clean RuAl(110) surface, surface Al atom (bonded to 6 Ru and 3 Al, and to C and Mo of the adsorbate; 0.1 Å below the adsorbate-free surface's top heavy atom) beside reacted Mo(CO)6 (split into C5MoO5 (on Al and Ru) and CO (on Al and Ru)), coverage = 1.00/nm2 by r2SCAN ΔSCF on r2SCAN+rVV10 geometries (remark: its lab check passed, but had no case like this; its calibration, in a metal, may not carry over; other products may be lower) => aluminum 2p3/2 electron binding energy below the Fermi level after calibration against a single experimental peak 72.33 eV
amorphous Al2O3 surface at a coverage of 7.2 OH per nm², surface Al atom (bonded to 4 O, and to O of the adsorbate; 2.4 Å below the adsorbate-free surface's top heavy atom) beside reacted atomic O (turned into HO2 (with OH from the slab, on Al)), coverage = 0.90/nm2 by HSE06 ΔSCF on r2SCAN+rVV10 geometries (remark: one small patch, and a learned potential made the glass; the surface is metastable, as it has a lower form; its calibration, in a metal, may not carry over; other products may be lower) => aluminum 2p3/2 ionisation energy referred to the adsorbate-free surface's vacuum level after calibration against a single measured line 79.85 eV
bare NiAl(110), surface Al atom (bonded to 6 Ni and 2 Al, and to O of the adsorbate; 0.2 Å above the adsorbate-free surface's top heavy atom) beside intact adsorbed hexafluoroacetylacetone (enol), coverage 1.08 per nm² by RPBE ΔSCF on r2SCAN+rVV10 geometries (remark: its lab check passed, but had no case like this; its calibration, in a metal, may not carry over) => aluminum 2p3/2 electron binding energy below the Fermi level after calibration against a single experimental peak 72.90 eV